hafnia (HfO₂) (Pca2₁), point defect W(Hf), charge +1, spin 1/2, about C1 symmetry, nucleus: Hf with 7 O at 2.03 to 2.30 Å, 3.93 Å from the atom with the most spin by r²SCAN on HSE06 geometries (remark: hardly checked against measurements for such a metal; the electron may be partly the host's own; the isotropic part lacks core polarization) => isotropic ¹⁷⁷Hf hyperfine coupling a 6.23 MHz, axial ¹⁷⁷Hf hyperfine coupling b (A∥ = a + 2b) 0.57 MHz